We ran GGA-PBEsol on cubic indium germanate in #227 (4 GPa) and found that its lowest optical phonon frequency at Γ (imaginary shown as negative) is 65.43 1/cm, its mean clamped-ion dielectric constant is 4.659, its directionally averaged long-wavelength refractive index is 2.159 and its birefringence (n$_e$ − n$_o$) is 0.000. When hexagonal Co$_6$ZrGe$_6$ in #191 is calculated with GGA-PBEsol, the density of states N(E) averaged over approximately E$_F$ ± 0.4 eV is 0.690 states/eV per atom. We ran PET-OMat-S (machine-learned potential) on cubic In$_2$NaSr in #225 (uniaxial [110] strain of -0.8%) and found that its lowest optical phonon frequency at Γ (imaginary shown as negative) is 56.21 1/cm. We ran LDA on orthorhombic NbTaN$_2$ in #44 (remark: doubtful) and found that its hole effective mass (harmonic mean over directions) is 0.797 m0.